Simulation summary

| formula | system | functional | remark | Hf 4f7/2 chemical shift referenced to the substrate's own Hf 4f7/2 line [eV] |
|---|---|---|---|---|
| hydroxylated m-HfO₂(1̄11) with terminal and bridging OH coverages of 2.3 and 2.3 nm⁻² | surface Hf atom (bonded to 6 O, and to N of the adsorbate; 1.5 Å below the adsorbate-free surface's top heavy atom) beside the adsorbed product of the step O-H* + O-Hf(NMe2)3* → (O)2Hf(NMe2)2* + HNMe2 (earlier: Hf(NMe2)4 binds at O-H and loses NMe2 as HNMe2), adsorption density 0.76 nm⁻² | PBEsol ΔSCF on r2SCAN+rVV10 geometries | its lab check passed, but had no case like this; the product may have lower forms; less sure for a transition metal in a compound | -0.07 |